We ran DFT (r2SCAN) on PtAl2 [Fm-3m] (fluorite-type structure, in uniaxial strain normal to (111), lateral lattice held) and found that its length of the most stretched Pt–Al bond at 15% tensile strain is 2.846 angstrom, its length of the most stretched Pt–Al bond at 18% tensile strain is 2.929 angstrom, its length of the most stretched Pt–Al bond at 21% tensile strain is 3.027 angstrom and its length of the most stretched Pt–Al bond at 24% tensile strain is 3.137 angstrom.